{"formula": "Ga2Se5", "sg": "C2/m", "xc": "HSE06", "electronic dielectric constant": 8.77, "n": 2.96, "refractive index anisotropy (Δn)": 1.205, "reflectance in the transparent region below the gap": 0.245, "electronic part of the polarisability (αel) [Å³ per formula unit]": 30.0}
{"formula": "Ba2CrNbO6", "sg": "Fm-3m", "xc": "HSE06", "electronic dielectric constant": 4.96, "n": 2.23, "refractive index anisotropy (Δn)": 0.000, "reflectance in the transparent region below the gap": 0.145, "electronic part of the polarisability (αel) [Å³ per formula unit]": 17.8}
{"formula": "MgBeSn2P4", "sg": "I-4", "xc": "r2SCAN", "electronic dielectric constant": 9.18, "ionic dielectric constant": 2.30, "n": 3.03, "refractive index anisotropy (Δn)": 0.007, "reflectance in the transparent region below the gap": 0.254, "electronic part of the polarisability (αel) [Å³ per formula unit]": 31.2}
{"formula": "Mn4Ta2O9", "sg": "P-3c1", "xc": "HSE06", "electronic dielectric constant": 4.28, "n": 2.07, "refractive index anisotropy (Δn)": 0.065, "reflectance in the transparent region below the gap": 0.121, "electronic part of the polarisability (αel) [Å³ per formula unit]": 22.0}